| Formula | Case | Method | Remark | Result |
|---|---|---|---|---|
| amorphous In-Ga-Zn oxide (In:Ga:Zn = 2:1:3) | O atom (of a hydroxyl; neighbours Zn at 2.01 Å (which has 4 O), Zn at 2.05 Å (4 O), In at 2.42 Å (5 O); H at 0.997 Å; 1.0 Å from the defect) at an O vacancy holding two H (charge +2; as one H on metal and a hydroxyl; the missing O was bonded to 2 In and 2 Zn; nearest metals In at 2.1 Å, In at 2.2 Å, Zn at 2.6 Å, Zn at 3.1 Å and Zn at 3.2 Å) | r2SCAN | such values missed their lab check; a learned potential made the glass | quadrupole coupling C_Q of ¹⁷O -4.19 MHz; field-gradient asymmetry η 0.25 |
| amorphous oxide of Ga and Zn in the atomic ratio 5:1 | O atom (bonded to 3 Ga and 1 Zn; to 3 Ga without the defect; 3.33 Å from the defect) at an O vacancy (charge 0; the missing O was bonded to 3 Ga; nearest metals Ga at 1.2 Å, Ga at 1.7 Å, Ga at 2.6 Å, Ga at 3.1 Å and Ga at 3.1 Å) | r2SCAN | such values missed their lab check; a learned potential made the glass; includes a lasting rearrangement of the glass; the sign means little, as η is near 1 | quadrupole coupling C_Q of ¹⁷O -3.71 MHz; field-gradient asymmetry η 0.90 |
| amorphous oxide of In and Zn in the atomic ratio 1:5 | O atom (bonded to 1 In and 3 Zn; 2.88 Å from the defect) at interstitial H (charge -1; as a hydroxyl; nearest metals Zn at 2.3 Å, Zn at 2.5 Å, Zn at 2.5 Å, Zn at 2.5 Å and In at 2.8 Å) | r2SCAN | such values missed their lab check; a learned potential made the glass; it may ionize in a larger cell; metals trap two of the electrons, and in HSE06 such forms are almost never as stable as charge +1; includes a lasting rearrangement of the glass; the sign means little, as η is near 1 | quadrupole coupling C_Q of ¹⁷O 2.43 MHz; field-gradient asymmetry η 0.99 |
| amorphous oxide of Ga and Zn in the atomic ratio 2:1 | O atom (bonded to 3 Ga; to 2 Ga and 1 Zn without the defect; 1.49 Å from the defect) at an O vacancy (charge +2; the missing O was bonded to 3 Ga; nearest metals Ga at 1.7 Å, Ga at 1.9 Å, Ga at 2.5 Å, Ga at 3.3 Å and Zn at 3.3 Å) | LAK on r2SCAN geometries | such values missed their lab check; a learned potential made the glass; includes a lasting rearrangement of the glass | quadrupole coupling C_Q of ¹⁷O 5.94 MHz |
| amorphous In2O3 | O atom (bonded to 3 In; 3.95 Å from the defect) at interstitial H (charge -1; as H on metal; nearest metals In at 1.9 Å, In at 2.0 Å, In at 2.8 Å, In at 3.0 Å and In at 3.3 Å) | r2SCAN | such values missed their lab check; a learned potential made the glass; usually not the lowest form at this charge | quadrupole coupling C_Q of ¹⁷O 4.45 MHz; field-gradient asymmetry η 0.78 |
| amorphous oxide of In and Zn in the atomic ratio 2:1 | O atom (bonded to 2 In and 1 Zn; 3.41 Å from the defect) at an O vacancy with one H 2.7 Å away (charge -1; as H on metal; the missing O was bonded to 3 In and 1 Zn; the metals nearest to the vacant site are In at 1.5 Å, In at 2.1 Å, Zn at 2.2 Å, In at 2.4 Å and In at 3.7 Å) | LAK on r2SCAN geometries | such values missed their lab check; a learned potential made the glass; it may ionize in a larger cell; metals trap two of the electrons, and in HSE06 such forms are almost never as stable as charge +1 | quadrupole coupling C_Q of ¹⁷O 4.26 MHz |
| amorphous oxide with a metal composition of In:Ga:Zn = 1:4:1 | O atom (bonded to 2 Ga and 2 Zn; 3.41 Å from the defect) at interstitial H (charge +1; as a hydroxyl; nearest metals Ga at 2.4 Å, Ga at 2.4 Å, Zn at 2.4 Å, Ga at 2.8 Å and Zn at 3.1 Å) | LAK on r2SCAN geometries | such values missed their lab check; a learned potential made the glass | quadrupole coupling C_Q of ¹⁷O 3.98 MHz |
| amorphous oxide of Ga and Zn in the atomic ratio 1:1 | O atom (bonded to 4 Zn; 2.62 Å from the defect) at interstitial H (charge -1; as H on metal; nearest metals Zn at 1.7 Å, Zn at 1.8 Å, Zn at 2.3 Å, Zn at 2.4 Å and Zn at 2.7 Å) | r2SCAN | such values missed their lab check; a learned potential made the glass; usually not the lowest form at this charge; includes a lasting rearrangement of the glass | quadrupole coupling C_Q of ¹⁷O -1.28 MHz; field-gradient asymmetry η 0.79 |
| amorphous InGaZnO4 of low density (5.24 g/cm³) | O atom (bonded to 1 In and 2 Ga; 3.01 Å from the defect) at an O vacancy holding one H (charge -1; as H on metal; the missing O was bonded to 2 In and 1 Zn; nearest metals In at 1.5 Å, In at 1.8 Å, Zn at 2.1 Å, Ga at 3.3 Å and Zn at 3.5 Å) | LAK on r2SCAN geometries | such values missed their lab check; a learned potential made the glass; it may ionize in a larger cell; metals trap two of the electrons, and in HSE06 such forms are almost never as stable as charge +1 | quadrupole coupling C_Q of ¹⁷O 4.25 MHz |
| amorphous oxide of In and Zn in the atomic ratio 1:2 | O atom (bonded to 1 In and 2 Zn; 2.64 Å from the defect) at an O vacancy with two H 4.3 Å away (charge 0; as two H on metals; the missing O was bonded to 4 In; the metals nearest to the vacant site are In at 2.2 Å, In at 2.7 Å, In at 2.7 Å, In at 2.9 Å and Zn at 3.0 Å) | r2SCAN | such values missed their lab check; a learned potential made the glass; includes a lasting rearrangement of the glass | quadrupole coupling C_Q of ¹⁷O 4.09 MHz; field-gradient asymmetry η 0.40 |
| amorphous oxide with a metal composition of In:Ga:Zn = 3:1:1 | O atom (bonded to 3 In and 1 Ga at 1.89 to 2.29 Å), pristine structure from quench run 6 | r2SCAN | such values missed their lab check; a learned potential made the glass; the sign means little, as η is near 1 | quadrupole coupling C_Q of ¹⁷O -2.27 MHz; field-gradient asymmetry η 0.96 |
| amorphous oxide of Ga and Zn in the atomic ratio 1:2 | O atom (bonded to 2 Ga and 1 Zn at 1.86 to 1.96 Å) (the lower in coupling of 2 such), pristine structure from quench run 5 | r2SCAN | such values missed their lab check; a learned potential made the glass | quadrupole coupling C_Q of ¹⁷O 4.86 MHz; field-gradient asymmetry η 0.84 |
| amorphous oxide of In and Ga in the atomic ratio 3:1 | O atom (bonded to 4 In; 2.72 Å from the defect) at interstitial H (charge -1; as a hydroxyl; nearest metals In at 2.5 Å, In at 2.5 Å, In at 2.8 Å, In at 3.0 Å and In at 3.3 Å) | r2SCAN | such values missed their lab check; a learned potential made the glass; it may ionize in a larger cell; metals trap two of the electrons, and in HSE06 such forms are almost never as stable as charge +1; includes a lasting rearrangement of the glass | quadrupole coupling C_Q of ¹⁷O -1.89 MHz; field-gradient asymmetry η 0.51 |
| amorphous oxide with a metal composition of In:Ga:Zn = 3:2:1 | O atom (bonded to 2 In, 1 Ga and 1 Zn; to 3 In and 1 Zn without the defect; 3.38 Å from the defect) at interstitial H (charge +1; as a hydroxyl; nearest metals Ga at 2.5 Å, In at 2.6 Å, Ga at 2.6 Å, In at 2.7 Å and In at 2.8 Å) | LAK on r2SCAN geometries | such values missed their lab check; a learned potential made the glass | quadrupole coupling C_Q of ¹⁷O 1.52 MHz |
| amorphous oxide of In and Zn in the atomic ratio 5:1 | O atom (bonded to 3 In and 1 Zn; to 3 In without the defect; 3.32 Å from the defect) at interstitial H (charge -1; as H on metal; nearest metals In at 1.9 Å, In at 2.0 Å, Zn at 2.7 Å, In at 2.9 Å and In at 3.5 Å) | LAK on r2SCAN geometries | such values missed their lab check; a learned potential made the glass; usually not the lowest form at this charge; includes a lasting rearrangement of the glass | quadrupole coupling C_Q of ¹⁷O -2.94 MHz |
| amorphous oxide of In and Zn in the atomic ratio 1:1 | O atom (bonded to 1 In and 3 Zn; 2.95 Å from the defect) at an O vacancy holding one H (charge -1; as H on metal; the missing O was bonded to 1 In and 2 Zn; nearest metals Zn at 1.7 Å, Zn at 1.9 Å, In at 2.1 Å, Zn at 3.3 Å and Zn at 3.5 Å) | HSE06 on r2SCAN geometries | such values missed their lab check; a learned potential made the glass; it may ionize in a larger cell; metals trap two of the electrons, and in HSE06 such forms are almost never as stable as charge +1 | quadrupole coupling C_Q of ¹⁷O -2.14 MHz |
| amorphous oxide of In and Ga in the atomic ratio 2:1 | O atom (bonded to 1 In and 2 Ga; 2.93 Å from the defect) at interstitial H (charge -1; as a hydroxyl; nearest metals In at 2.4 Å, In at 2.5 Å, In at 2.5 Å, In at 2.6 Å and Ga at 3.0 Å) | HSE06 on r2SCAN geometries | such values missed their lab check; a learned potential made the glass; metals trap two of the electrons, and in HSE06 such forms are almost never as stable as charge +1; includes a lasting rearrangement of the glass; the sign means little, as η is near 1 | quadrupole coupling C_Q of ¹⁷O 3.98 MHz |
| amorphous oxide of In and Ga in the atomic ratio 1:5 | O atom (bonded to 1 In and 2 Ga; to 1 In and 1 Ga without the defect; 3.83 Å from the defect) at interstitial H (charge -1; as a hydroxyl; nearest metals Ga at 2.6 Å, In at 2.7 Å, Ga at 2.8 Å, Ga at 2.9 Å and Ga at 3.2 Å) | r2SCAN | such values missed their lab check; a learned potential made the glass; metals trap two of the electrons, and in HSE06 such forms are almost never as stable as charge +1; includes a lasting rearrangement of the glass | quadrupole coupling C_Q of ¹⁷O 5.86 MHz; field-gradient asymmetry η 0.56 |
| amorphous oxide with a metal composition of In:Ga:Zn = 10:1:1 | O atom (bonded to 4 In at 2.12 to 2.26 Å), pristine structure from quench run 7 | r2SCAN | such values missed their lab check; a learned potential made the glass | quadrupole coupling C_Q of ¹⁷O 1.80 MHz; field-gradient asymmetry η 0.30 |
| amorphous oxide of In and Ga in the atomic ratio 1:2 | O atom (bonded to 1 In and 2 Ga; 3.08 Å from the defect) at an O vacancy (charge 0; the missing O was bonded to 3 Ga; nearest metals Ga at 1.4 Å, Ga at 1.6 Å, Ga at 2.3 Å, In at 3.2 Å and In at 3.7 Å) | r2SCAN | such values missed their lab check; a learned potential made the glass; includes a lasting rearrangement of the glass | quadrupole coupling C_Q of ¹⁷O 4.09 MHz; field-gradient asymmetry η 0.64 |
| amorphous oxide with a metal composition of In:Ga:Zn = 2:3:1 | O atom (bonded to 2 In and 1 Ga; 3.71 Å from the defect) at an O vacancy holding one H (charge -1; as H on metal; the missing O was bonded to 2 In and 2 Ga; nearest metals Ga at 1.8 Å, In at 2.4 Å, Ga at 2.5 Å, In at 3.1 Å and In at 3.3 Å) | r2SCAN | such values missed their lab check; a learned potential made the glass; it may ionize in a larger cell; metals trap two of the electrons, and in HSE06 such forms are almost never as stable as charge +1 | quadrupole coupling C_Q of ¹⁷O 6.02 MHz; field-gradient asymmetry η 0.61 |
| amorphous oxide of In and Ga in the atomic ratio 1:1 | O atom (bonded to 1 In and 2 Ga; 3.73 Å from the defect) at an O vacancy (charge 0; the missing O was bonded to 1 In and 2 Ga; nearest metals In at 1.5 Å, Ga at 1.8 Å, Ga at 2.5 Å, Ga at 3.0 Å and Ga at 3.6 Å) | HSE06 on r2SCAN geometries | such values missed their lab check; a learned potential made the glass | quadrupole coupling C_Q of ¹⁷O 4.68 MHz |
| amorphous oxide of Ga and Zn in the atomic ratio 1:5 | O atom (bonded to 1 Ga and 2 Zn at 1.84 to 1.96 Å) (the lower in coupling of 2 such), pristine structure from quench run 4 | HSE06 on r2SCAN geometries | such values missed their lab check; a learned potential made the glass | quadrupole coupling C_Q of ¹⁷O 2.75 MHz |
| amorphous oxide with a metal composition of In:Ga:Zn = 1:3:2 | O atom (bonded to 1 In, 1 Ga and 1 Zn; 3.25 Å from the defect) at an O vacancy (charge +2; the missing O was bonded to 2 Ga; nearest metals Ga at 1.6 Å, Ga at 2.7 Å, Zn at 2.8 Å, Ga at 3.1 Å and In at 3.5 Å) | HSE06 on r2SCAN geometries | such values missed their lab check; a learned potential made the glass; includes a lasting rearrangement of the glass | quadrupole coupling C_Q of ¹⁷O 4.80 MHz |